DFT results

With DFT-r2SCAN, we obtain for Eu2SiO4 (C2/m) a net magnetization of 2.0 μB/atom. In the lab, Eu2SiO4 (orthorhombic, Pnma) shows a saturation moment per atom of 1.71 μB (powder, 0 K). With DFT-r2SCAN, we obtain for AlScO3 perovskite a calculated density of 4.29 g/cc, an energy relative to the most stable decomposition products of 14 meV/atom and an atomisation energy per atom of 6.80 eV per atom. Experiment gives it a density of 4.28 g/cm³ (perovskite). Calculations on Cs2SrThO4 (P2/m) with DFT-HSE06 yield a calculated E_gap of 3.7 eV. Calculations on orthorhombic FeLaH5 (Immm, No. 71) with DFT-PBE yield a calculated density of 5.30 g/cc, an energy relative to the most stable decomposition products of 2 meV/atom, an atomisation energy per atom of 3.25 eV per atom and a density of states at the Fermi energy of 0.29 per eV per atom. Calculations on Li2BeGeO4 (Pc) with DFT-HSE06 yield a calculated E_gap of 6.6 eV. With DFT-PBE, we obtain for hexagonal ordered Ba0.5Sr0.5Te (P63/mmc, No. 194) a calculated density of 4.89 g/cc, an energy relative to the most stable decomposition products of 34 meV/atom and an atomisation energy per atom of 3.83 eV per atom. Calculations on monoclinic CaLiC2N (Cm, No. 8) with r2SCAN+rVV10 yield a calculated density of 2.29 g/cc, an energy relative to the most stable decomposition products of 6 meV/atom and an atomisation energy per atom of 5.35 eV per atom. With DFT-HSE06, we obtain for hexagonal GaBaSiH (P63/mmc, No. 194) a calculated minimum direct band gap of 0.77 eV. With DFT-PBE, we obtain for tetragonal Cd2Pt2Ba (I4/mmm, No. 139) a formation enthalpy of -0.6 eV per atom. Calculations on hexagonal NiMg2Ge (P63/mmc, No. 194) with DFT-r2SCAN yield a volume per atom of 17 Å³/atom. With r2SCAN+U+rVV10, we obtain for monoclinic ordered TlTiBr0.5Cl2.5 (C2, No. 5) a maximum local magnetic moment of 1.48 μB, a saturation magnetic polarisation Js of 0.00 T and an energetic preference for ferromagnetism over the lowest-lying alternative ordering of -116 meV per magnetic atom. Calculations on Rb2KTaSe4 (P-1) with DFT-r2SCAN yield a calculated density of 3.85 g/cc and an atomisation energy per atom of 3.88 eV per atom.